Simulation summary

According to r2SCAN ΔSCF on r2SCAN+rVV10 geometries, a surface Zn atom (bonded to 4 O; 1.3 Å below the adsorbate-free surface's top heavy atom; one of 4 alike) beside reacted GaEt3 (split into C4H10Ga (on O) and C2H5 (on Zn)) on hydroxylated (0001) surface of wurtzite ZnO with 5.6 bridging OH groups per nm² (coverage 0.92 per nm²) (remark: its lab check passed, but had no case like this; the slab has an unscreened polarization field; the slab's own field lowers the top's lines by roughly 0.2 eV against the substrate's; other products may be lower) has a Zn 2p3/2 CLS relative to the substrate component of 0.44 eV and a Zn 2p3/2 CLS in the initial-state approximation, relative to the substrate peak of 0.26 eV.